Relaxed structures from a DFT study of CH2C(CH2)N adsorbed on Al-terminated NiAl(100)

They can include metastable forms and reference structures, such as a clean host or a free molecule. Learned potentials proposed many of the starting structures, and made any amorphous part.

A slab (Al48C3H4NNi36), relaxed in rev-vdW-DF2 with the first 48 atoms held:
92
Lattice="10.3862 0 0 -3.9947 9.5872 0 0 0 25" pbc="T T F"
Al 1.997 0.4 6
Al 5.992 1.198 6
Al -0.399 1.997 6
Al 3.595 2.796 6
Al 7.59 3.595 6
Al 1.198 4.394 6
Al 5.193 5.193 6
Al -1.198 5.992 6
Al 2.796 6.791 6
Al 6.791 7.59 6
Al 0.399 8.389 6
Al 4.394 9.188 6
Ni 0 0 7.44
Ni 3.995 0.799 7.44
Ni 7.989 1.598 7.44
Ni 1.598 2.397 7.44
Ni 5.593 3.196 7.44
Ni -0.799 3.995 7.44
Ni 3.196 4.794 7.44
Ni 7.19 5.593 7.44
Ni 0.799 6.392 7.44
Ni 4.794 7.19 7.44
Ni -1.598 7.989 7.44
Ni 2.397 8.788 7.44
Al 1.997 0.4 8.881
Al 5.992 1.198 8.881
Al -0.399 1.997 8.881
Al 3.595 2.796 8.881
Al 7.59 3.595 8.881
Al 1.198 4.394 8.881
Al 5.193 5.193 8.881
Al -1.198 5.992 8.881
Al 2.796 6.791 8.881
Al 6.791 7.59 8.881
Al 0.399 8.389 8.881
Al 4.394 9.188 8.881
Ni 0 0 10.321
Ni 3.995 0.799 10.321
Ni 7.989 1.598 10.321
Ni 1.598 2.397 10.321
Ni 5.593 3.196 10.321
Ni -0.799 3.995 10.321
Ni 3.196 4.794 10.321
Ni 7.19 5.593 10.321
Ni 0.799 6.392 10.321
Ni 4.794 7.19 10.321
Ni -1.598 7.989 10.321
Ni 2.397 8.788 10.321
Al 1.996 0.407 11.766
Al 6.024 1.192 11.768
Al -0.42 1.99 11.767
Al 3.588 2.795 11.766
Al 7.557 3.578 11.752
Al 1.197 4.416 11.767
Al 5.171 5.166 11.768
Al -1.195 6.029 11.752
Al 2.807 6.785 11.796
Al 6.808 7.621 11.768
Al 0.418 8.362 11.768
Al 4.403 9.18 11.796
Ni 4.058 0.757 13.12
Ni -0.862 4.037 13.125
Ni 1.577 2.411 13.182
Ni 7.175 5.603 13.15
Ni 4.867 7.141 13.214
Ni 0.034 0.047 13.333
Ni 7.999 1.595 13.299
Ni 5.521 3.117 13.29
Ni 3.166 4.744 13.332
Ni 0.806 6.383 13.299
Ni -1.554 8.086 13.29
Ni 2.358 8.814 13.334
Al -0.419 2.089 14.62
Al 7.577 3.644 14.564
Al 1.107 4.377 14.62
Al 5.222 5.154 14.611
Al -1.248 5.985 14.564
Al 2.857 6.781 14.602
Al 6.838 7.578 14.611
Al 4.427 9.135 14.602
Al 2.009 0.487 14.668
Al 6.06 1.215 14.716
Al 3.519 2.753 14.668
Al 0.409 8.32 14.716
N 3.133 1.374 15.958
C 4.134 0.706 16.554
C 5.441 1.334 16.704
C 0.062 8.845 16.705
H 5.396 2.409 16.922
H -0.948 8.473 16.923
H 6.13 0.814 17.381
H 0.807 8.409 17.381

A slab (Al48C3H4NNi36), relaxed in rev-vdW-DF2 with the first 48 atoms held:
92
Lattice="10.3862 0 0 -3.9947 9.5872 0 0 0 25" pbc="T T F"
Al 1.997 0.4 6
Al 5.992 1.198 6
Al -0.399 1.997 6
Al 3.595 2.796 6
Al 7.59 3.595 6
Al 1.198 4.394 6
Al 5.193 5.193 6
Al -1.198 5.992 6
Al 2.796 6.791 6
Al 6.791 7.59 6
Al 0.399 8.389 6
Al 4.394 9.188 6
Ni 0 0 7.44
Ni 3.995 0.799 7.44
Ni 7.989 1.598 7.44
Ni 1.598 2.397 7.44
Ni 5.593 3.196 7.44
Ni -0.799 3.995 7.44
Ni 3.196 4.794 7.44
Ni 7.19 5.593 7.44
Ni 0.799 6.392 7.44
Ni 4.794 7.19 7.44
Ni -1.598 7.989 7.44
Ni 2.397 8.788 7.44
Al 1.997 0.4 8.881
Al 5.992 1.198 8.881
Al -0.399 1.997 8.881
Al 3.595 2.796 8.881
Al 7.59 3.595 8.881
Al 1.198 4.394 8.881
Al 5.193 5.193 8.881
Al -1.198 5.992 8.881
Al 2.796 6.791 8.881
Al 6.791 7.59 8.881
Al 0.399 8.389 8.881
Al 4.394 9.188 8.881
Ni 0 0 10.321
Ni 3.995 0.799 10.321
Ni 7.989 1.598 10.321
Ni 1.598 2.397 10.321
Ni 5.593 3.196 10.321
Ni -0.799 3.995 10.321
Ni 3.196 4.794 10.321
Ni 7.19 5.593 10.321
Ni 0.799 6.392 10.321
Ni 4.794 7.19 10.321
Ni -1.598 7.989 10.321
Ni 2.397 8.788 10.321
Al 6.805 7.573 11.723
Al 4.396 9.186 11.696
Al 2.015 0.439 11.788
Al 5.93 1.225 11.761
Al -0.396 2.003 11.785
Al 3.534 2.834 11.811
Al 7.587 3.593 11.756
Al 5.181 5.163 11.786
Al -1.125 5.943 11.769
Al 2.801 6.795 11.776
Al 0.406 8.398 11.758
Al 1.209 4.371 11.871
Ni 7.913 1.574 13.125
Ni 7.269 5.595 13.129
Ni -1.571 7.934 13.122
Ni -3.973 9.548 13.116
Ni 4.843 7.172 13.19
Ni 2.415 8.855 13.174
Ni 3.926 0.879 13.328
Ni 5.491 3.175 13.313
Ni -0.806 3.83 13.428
Ni 0.933 6.453 13.366
Ni 3.229 5.025 13.458
Ni 1.333 2.258 13.586
Al 4.494 9.102 14.411
Al 7.509 3.62 14.547
Al 0.352 8.437 14.545
Al 3.461 2.875 14.594
Al -1.157 5.972 14.559
Al 6.86 7.538 14.592
Al 1.951 0.24 14.675
Al 5.966 1.186 14.695
Al 1.201 4.418 14.661
Al 5.306 5.243 14.651
Al 2.857 7.054 14.839
Al -0.7 1.771 14.883
N 8.823 0.434 16.026
C 7.636 0.063 16.556
C 6.548 1.005 16.732
C 3.348 8.178 16.675
H 6.873 2.018 17.006
H 4.231 7.649 17.063
H 5.705 0.66 17.343
H 2.48 7.998 17.328
